| crystal | symmetry | case | functional | remark | result | observed |
|---|---|---|---|---|---|---|
| amorphous InGaZnO4 of low density (5.24 g/cm³) | - | O atom (of a hydroxyl; neighbours Zn at 2.11 Å (which has 4 O), In at 2.28 Å (6 O), In at 2.37 Å (6 O); H at 0.975 Å; 0.97 Å from the defect) at interstitial H (charge +1; as a hydroxyl; nearest metals Zn at 2.5 Å, Zn at 2.5 Å, In at 2.8 Å, In at 2.8 Å and Ga at 2.9 Å) | HSE06 ΔSCF on r2SCAN geometries | a learned potential made the glass; includes a lasting rearrangement of the glass; without the cell's charged background, about 0.2 eV higher per unit of positive charge | core-level O 1s binding-energy shift (relative to its element's mean in the defect-free film) 1.49 eV | - |
| amorphous In-Ga-Zn oxide (In:Ga:Zn = 3:2:1) | - | O atom (bonded to 2 In and 1 Zn at 1.89 to 2.11 Å), defect-free, quenched sample 2 | LAK on r2SCAN geometries | such values missed their lab check; a learned potential made the glass | quadrupole coupling C_Q of ¹⁷O 5.85 MHz | - |
| orthorhombic intermetallic Ba₂Pd | Pnma | r2SCAN structure, axes b < a < c | LAK | - | mean Fermi velocity 3.28 ×10⁵ m/s | - |
| monoclinic HfZrO₄ (hafnium zirconium oxide) | Pc | F_O, polar orthorhombic phase, Hf and Zr in alternate (001) planes, charge +1, on the O site with 2 Hf at 2.04 to 2.13 Å and 1 Zr at 2.17 Å, atom: O with 2 Hf at 2.11 to 2.14 Å and 2 Zr at 2.17 to 2.30 Å, 4.2 Å from the defect | PBEsol ΔSCF on r2SCAN geometries | such values missed their lab check | core-level O 1s binding-energy shift (relative to the same site in the perfect crystal) 0.36 eV; core-level O 1s binding-energy shift (relative to the mean over O's sites in the perfect crystal) 0.58 eV | - |
| NiCl₂ (101̄4) surface | - | reaction Ni(CF3COO)* + Cl* → Ni vacancy + NiCl(CF3COO)(g) at a top Ni atom (originally bonded to 5 Cl), 1.44 nm² cell | ωB97M-V//r2SCAN+rVV10 | not checked against measurements | desorption energy of the etch product 3.43 eV | - |
| Cl-terminated Si(100)-(2×1) (one Cl per dimer atom) | - | surface Si atom (bonded to 2 Si, and to N of the adsorbate; 3.4 Å below the adsorbate-free surface's top heavy atom) beside reacted NF3 (split into N (on Si) and 3 × F (on Si)), coverage 0.85 per nm² | r2SCAN on r2SCAN+rVV10 geometries | other products may be lower | Bader charge of Si (ground state) 1.11 e; Bader charge of Si (with the core hole, counting its charge) 0.32 e | - |
| a-In–Ga–Zn–O with cation ratio In:Ga:Zn = 3:1:2 | - | In atom (with a share of the trapped electrons; neighbours O at 2.19, 2.19 and 2.23 Å; H at 2.33 Å; nearest metal In at 3.02 Å; 2.1 Å from the defect) at an O vacancy holding one H (charge -1; as H on metal; the missing O was bonded to 2 In, 1 Ga and 1 Zn; nearest metals Zn at 1.9 Å, Ga at 2.0 Å, In at 2.1 Å, In at 2.4 Å and Ga at 3.4 Å) | HSE06 ΔSCF on r2SCAN geometries | not checked against measurements; a learned potential made the glass; it may ionize in a larger cell; metals trap two of the electrons, and in HSE06 such forms are almost never as stable as charge +1; without the cell's charged background, about 0.2 eV higher per unit of positive charge | core-level In 3d binding-energy shift (relative to its element's mean in the defect-free film) -0.48 eV | - |
| p(2×2)-O/Ir(111) (0.25 ML, fcc hollow) | - | surface O atom (bonded to Ir, and to C of the adsorbate; 0.8 Å above the adsorbate-free surface's top heavy atom) beside intact adsorbed hexafluorobutadiene, coverage 0.98 per nm² | RPBE ΔSCF on r2SCAN+rVV10 geometries | its lab check passed, but had no case like this; at best metastable, as a reacted form is lower; a bond of the surface opens | core-level O 1s binding energy (from the Fermi level, calibrated to one measured line) 530.61 eV | - |
| monoclinic ZrO₂ | - | Pdᵢ | DD-RSH-CAM | a lower state may be missing; this method missed its lab check on levels | zero phonon line (hole capture at charge +1) 3.60 eV; relaxation energy (hole capture at charge +1) 1.42 eV; mean phonon energy (hole capture at charge +1) 64 meV; lower bound on the Huang Rhys factor (hole capture at charge +1) 22.2; classical barrier to nonradiative capture (hole capture at charge +1) 0.84 eV; emission peak if radiative (hole capture at charge +1) 2.19 eV | - |
| breakdown of CNH₂ already adsorbed on Si-terminated NbSi₂(101̄2) into NH₂* and adsorbed C | - | - | optB88-vdW//rev-vdW-DF2 | the same calculation in rev-vdW-DF2 missed its lab check; the surface itself rearranges | activation barrier from the adsorbed reactant 1.09 eV | - |
| Si dangling bond (backed by three O) with added F near the interface of SiO2 on Si(001) | - | 3.1 Å into the amorphous SiO2 from interface 1 | r2SCAN | one site in one model; shallow levels aren't counted; a lower structure may be missing | stable charge across the gap of Si 0.00 e | - |
| interstitial O in amorphous In-Ga-Zn oxide (In:Ga:Zn = 1:2:1) | - | at a site where it rests at charge 0 as a peroxide ion, with O bonded to Ga at 1.91 Å, Ga at 2.11 Å, and O bonded to Ga at 1.95 Å, Zn at 2.03 Å, Fermi level at the conduction band minimum, against ½O2 | DD-PBE0 | a learned potential made the glass; not checked against measurements, and a related check on crystals missed; a single hole may be bound too weakly; one site in one model; includes a lasting rearrangement of the glass | formation energy (charge -1) -0.07 eV | - |
| gas-phase dissociative ionization e⁻ + BMe2F → BMeF + CH3⁺ + 2 e⁻ | - | - | PBE0-D3(BJ)//ωB97X-D3(BJ) | not checked against measurements | thermochemical threshold energy at 0 K 14.40 eV | - |
| regular Si-O bond near the interface of SiO2 on the polar faces of GaN | - | 1.3 Å into the amorphous SiO2 from interface 1, the Ga face, (0001), of GaN against SiO2, total charge 0, reaction: among the atoms of Si-O + H2, a step that breaks Ga-O and H-H and forms Ga-H and O-H | r2SCAN + harmonic transition-state theory | one path at one site in one model; a more direct path may be much lower; only H's modes are counted; no tunnelling; not checked against measurements | kinetic isotope effect on the forward rate, hydrogen over deuterium (at 125 °C) 1.6; kinetic isotope effect on the forward rate, hydrogen over deuterium (at 400 °C) 1.8; kinetic isotope effect on the reverse rate, hydrogen over deuterium (at 125 °C) 3.3; kinetic isotope effect on the reverse rate, hydrogen over deuterium (at 400 °C) 2.3 | - |
| 3C-SiC | F-43m | Ga on Si's site, in its lowest form at each charge | r2SCAN | not checked against measurements | transition level above valence band (0/-1) 0.14 eV; pressure coefficient of the transition level's height above the valence band (0/-1) 1 meV/GPa; pressure coefficient of the transition level's depth below the conduction band (0/-1) -4 meV/GPa | SiC (3C, F-43m): defect level above the valence band = 343 meV, or 0.343 eV (for Ga, acceptor, photoluminescence) |
| gas-phase dissociation Rh(acac)(C2H4)2⁻ → Rh(C2H4)2 + acac⁻ | - | acac: acetylacetonato | ωB97M-V//ωB97X-D3(BJ) | not checked against measurements | dissociation energy at 0 K 1.26 eV | - |